compound; case; theory; d(Zn–O) for the bond to the leaving group [Å]; magnitude of the imaginary vibrational frequency [1/cm]; zinc–oxygen separation along the forming bond [Å]; angle of the bond being formed to the leaving-group bond [degrees]
transition state in the aqueous cleavage of the Zn-O bond of Zn(OH)(H2O)2-OSn(OH)3 (a cluster model of an oxide of In, Ga, Zn or Sn, such as IGZO or ITO) by OH⁻; "3 further explicit waters, etchant at 1 mol/L, hydrolysis; at this point: Zn-O forms and Zn-O breaks"; B3LYP-D4/C-PCM; 2.632; 85; 2.181; 63